Ga3Ge in Pm-3m | r²SCAN | Ga 4s orbital occupancy per atom 1.3 | band center ε_4s − EF of occupied Ga states -5.08 eV | Ga 4p orbital occupancy per atom 1.7 | band center ε_4p − EF of occupied Ga states -4.76 eV | Ge 4s orbital occupancy per atom 1.6 | band center ε_4s − EF of occupied Ge states -7.44 eV
HgGa2I2 in R-3m | r²SCAN | r²SCAN bandgap excluding SOC 0.48 eV
KScMo2O8 in P-3m1 | r²SCAN | elastic stiffness C11 94.4 GPa | elastic stiffness C12 43.0 GPa | elastic stiffness C13 14.8 GPa | elastic stiffness C33 39.0 GPa | elastic stiffness C44 15.1 GPa | elastic stiffness C14 3.0 GPa
BaMg2PtGa in I4mm | r²SCAN | Mg quadrupolar coupling magnitude 4.49 MHz | highest Mg NQR frequency 1.33 MHz | principal EFG component Vzz at the Ga site -4.08 ×10²¹ V/m² | asymmetry parameter η of the Ga EFG tensor 0.00 | Ga quadrupolar coupling magnitude 16.9 MHz | highest Ga NQR frequency 8.44 MHz
MgAu5 in P-62m | r²SCAN | Au 5d PDOS at EF (states/eV/Au atom) 0.067
CdPb2TeO6 in C2/c | r²SCAN | elastic stiffness C11 155 GPa | elastic stiffness C12 74.0 GPa | elastic stiffness C13 104 GPa | elastic stiffness C22 155 GPa | elastic stiffness C23 85.9 GPa | elastic stiffness C33 189 GPa
Cs6PtSb2 in R-3m | HSE06 | calculated Eg (direct) 0.58 eV | calculated band gap with SOC 0.18 eV | calculated Eg^dir (with SOC) 0.37 eV
AlGe in P-1 | r²SCAN | D(EF) 0.020 per eV per atom
CaCuPuSe3 in Cmcm | r²SCAN shifted to the HSE06 gap | RI at 589 nm (along a) 3.53 | refractive index for 589 nm light polarised parallel to the b-axis 2.89 | refractive index for 589 nm light polarised parallel to the c-axis 3.27
SnAu2Mg4 in R-3m | r²SCAN | hyperbolic window width 0.00 eV | ⟨ε2^inter⟩ (800–2500 nm) 54
Al3Ta2Ti4N3 in C2/c | r²SCAN | Bader partial charge averaged over Ti sites 1.37 e | Bader partial charge averaged over Ta sites 0.71 e | Bader partial charge averaged over Al sites -0.45 e | Bader partial charge averaged over N sites -1.84 e
PtRh3Ca2Ge4 in P-4m2 | r²SCAN | unscreened Drude plasma energy 4.05 eV | lowest unscreened intraband plasma energy over electric-field directions 2.98 eV | ħω of the lowest plasmon 14.98 eV | negative of the ratio of the real to the imaginary part of the permittivity at 633 nm 0.86 | percentage of solar radiation absorbed by an opaque slab 36 % | luminous transmittance T_lum for a 10 nm thin film 41 %